When Co2PdNi6(001) (C2/m, #12) (thickness t = 14.2 Å) is calculated with r²SCAN, the magnetic moment per atom is 0.95 μ_B/atom. We ran r2SCAN+SOC on CoPt3Al4 (Im-3m, #229) and found that its magnetic moment per atom is 0.20 μ_B/atom. We ran r²SCAN on the (001) facet of CoAl (cobalt aluminide) (P2_13, #198) (thickness t = 6.8 Å) and found that its magnetic moment per atom is 0.43 μ_B/atom. We ran vdW-DF2 on the (110) surface of WMn2Si (Fm-3m) (10.1 Å film) and found that its magnetic moment per atom is 0.15 μ_B/atom. When fergusonite terbium tantalate(010) (thickness t = 5.5 Å) is calculated with r²SCAN (remark: doubtful: the cell isn't fully relaxed), the magnetic moment per atom is 1.00 μ_B/atom. We ran HSEsol on HfFe2Al (Immm, #71) (remark: doubtful: the run may have ended in a false, metastable or unconverged electronic or spin state) and found that its magnetic moment per atom is 0.25 μ_B/atom. When Hf3Mn2Ir (P4/mmm, #123) is calculated with r²SCAN, the magnetic moment per atom is 0.10 μ_B/atom. We ran TASK on Gd2Te3 (gadolinium(III) telluride) (Pnma, #62) and found that its magnetic moment per atom is 2.80 μ_B/atom. We ran PBEsol on FeCo2Pt5Ni2(110) (P2/m, #10) (thickness t = 4.6 Å) and found that its magnetic moment per atom is 1.06 μ_B/atom. When Fe2Hf3Si4(010) (C2/m, #12) (thickness t = 5.8 Å) is calculated with HSEsol, the magnetic moment per atom is 0.57 μ_B/atom. When EuNiGe3(100) (I4mm, #107) (thickness t = 8.6 Å) is calculated with HSE06, the magnetic moment per atom is 1.39 μ_B/atom. When Mn8Si(110) (I4/mmm, #139) (thickness t = 15.6 Å) is calculated with PBEsol (remark: doubtful), the magnetic moment per atom is 0.09 μ_B/atom. When Co3Ni (Pm-3m, #221) is calculated with LDA, the magnetic moment per atom is 1.36 μ_B/atom. When Rb2MgCrH6 (P-3m1, #164) is calculated with LDA, the magnetic moment per atom is 0.20 μ_B/atom. When V2Mn3CoSi2(11-20) (R3m, #160) (thickness t = 7.9 Å) is calculated with r²SCAN (remark: doubtful), the magnetic moment per atom is 0.50 μ_B/atom. We ran rev-vdW-DF2 on a thin film exposing the (0001) face of Pt3Ag2 (ca. 12 Å thick, outermost platinum exchanged for ruthenium) and found that its magnetic moment per atom is 0.42 μ_B/atom.